crystal; symmetry; system; method; remark; result
α-Al2O3; -; hafnium-nitrogen pair (HfAl–NO), ground-state configuration in each charge state; DFT-HSE06; not checked against measurements; "(0/1-) level relative to the valence band maximum 7.48 eV; pressure dependence of the (0/-1) level above EV, d(ET − EV)/dP 14 meV/GPa; ∂(E_CBM − ε(0/-1))/∂P 38 meV/GPa"
tetragonal ordered In0.5Al0.5P; P-4m2; silicon interstitial (Si_i); r2SCAN with HSE06 band edges; "a lower state may be missing; a charge may not be stable"; "(0/1-) level relative to the valence band maximum 2.06 eV; (0/1-) level's depth below the conduction band minimum 0.20 eV; (1-/2-) level relative to the valence band maximum 2.12 eV; (1-/2-) level's depth below the conduction band minimum 0.14 eV"
amorphous gallium zinc oxide (1:1 Ga:Zn) with one O replaced by N; -; at the oxygen site bound to gallium at 1.86 and 1.87 Å and to zinc at 1.93 Å before defect formation; DFT-r2SCAN; "a learned potential made the glass; not checked against measurements, and a related check on crystals missed; one site in one model"; (1+/1-) level relative to the valence band maximum 0.41 eV
alpha-GaN; -; iron-vacancy pair (FeGa–VN), ground-state configuration in each charge state; DFT-r2SCAN; "its two charges lie on unlike sites or axes; not checked against measurements"; "(1+/0) level relative to the valence band maximum 1.13 eV; pressure dependence of the (+1/0) level above EV, d(ET − EV)/dP -16 meV/GPa; ∂(E_CBM − ε(+1/0))/∂P 51 meV/GPa"
baddeleyite-type HfO2; -; lutetium-copper pair (Lu_Hf–Cu_i), ground-state configuration in each charge state; DFT-r2SCAN; not checked against measurements; "(1+/0) level relative to the valence band maximum 1.96 eV; pressure dependence of the (+1/0) level above EV, d(ET − EV)/dP -4 meV/GPa; ∂(E_CBM − ε(+1/0))/∂P 9 meV/GPa"
Pt_i in amorphous HfO2; -; averaged over the lowest-energy site in each cell; DFT-r2SCAN; "not checked against measurements; a learned potential made the glass"; "(4+/2+) level relative to the valence band maximum 0.68 eV; (2+/0) level relative to the valence band maximum 1.88 eV; (0/1-) level relative to the valence band maximum 3.71 eV"
zinc-blende SiGe; F-43m; Ag on Si's site, an ordered alloy, net spin 1 μB at charge 0 and 2 μB at charge -1; DD-r2SCAN; the spin is unsure; "(0/1-) level relative to the valence band maximum 0.49 eV; (0/1-) level's depth below the conduction band minimum 0.61 eV"
alpha-quartz SiO2; P3221; P on Si's site next to a vacancy of Si, net spin 1 μB at charge -2 and 0 μB at charge -3, in a metastable form at charge -3; HISS; "one charge is never the lowest (negative U); an unsure charge correction; this method missed its lab check"; "(2-/3-) level relative to the valence band maximum 5.99 eV; (2-/3-) level's depth below the conduction band minimum 2.98 eV"
tetragonal HfSiO4; I4_1/amd; silicon-site lead (PbSi); r2SCAN with HSE06 band edges + a polaron self-interaction correction; "spin-orbit coupling matters here, and is left out; the host's gap may be too narrow; the carriers probably lie mostly on the host's atoms"; "(1+/0) level relative to the valence band maximum 0.85 eV; (1+/0) level's depth below the conduction band minimum 6.40 eV"
cubic diamond (C); -; germanium-magnesium pair (GeC–MgC), total magnetic moment 1 μB for q = -1 and 0 μB for q = -2; DFT-r2SCAN; "it has rearranged away from the named sites; the pair isn't bound at some charges; one charge would lose its carrier to a band; this method missed its lab check"; "(1-/2-) level relative to the valence band maximum 4.37 eV; (1-/2-) level's depth below the conduction band minimum -0.01 eV"
InAl3P4; P-43m; Au on Al's site, an ordered alloy; DD-RSH-CAM; "spin-orbit coupling matters here, and is left out; less sure for a partly filled d or f shell; a charge may not be stable"; "(2+/1+) level relative to the valence band maximum 0.02 eV; (2+/1+) level's depth below the conduction band minimum 2.53 eV"
cubic AlSb; -; aluminum-site iridium (IrAl); G₀W₀@r2SCAN + r2SCAN+rVV10 relaxation energies; "spin-orbit coupling matters here, and is left out; less sure for a partly filled d or f shell; not converged with the cell's size; not checked against measurements"; "(1+/0) level relative to the valence band maximum 0.70 eV; (0/1-) level relative to the valence band maximum 1.08 eV"
cubic BAs; F-43m; Ca on B's site; DFT-HSE06; not checked against measurements; "(0/1-) level relative to the valence band maximum 0.70 eV; (0/1-) level's depth below the conduction band minimum 1.12 eV"
diamond cubic Si; Fd-3m; zinc-cobalt pair (Zn_Si–Co_i), ground-state configuration in each charge state; DFT-r2SCAN; the spin is unsure; "(0/1-) level relative to the valence band maximum 0.23 eV; pressure dependence of the (0/-1) level above EV, d(ET − EV)/dP -3 meV/GPa; ∂(E_CBM − ε(0/-1))/∂P -15 meV/GPa"
cubic Y2O3; Ia-3; yttrium-site bismuth (BiY), ground-state configuration in each charge state; DFT-r2SCAN; not checked against measurements; "(2+/0) level relative to the valence band maximum 1.09 eV; pressure dependence of the (+2/0) level above EV, d(ET − EV)/dP 22 meV/GPa; ∂(E_CBM − ε(+2/0))/∂P 5 meV/GPa"
rock-salt PbSe; -; selenium-site hydrogen (HSe); HSE06 + a hydrogenic model with r2SCAN's band mass; "spin-orbit coupling matters here, and is left out; this method missed its lab check"; "(1+/0) level relative to the valence band maximum 0.72 eV; (1+/0) level's depth below the conduction band minimum 0.00 eV"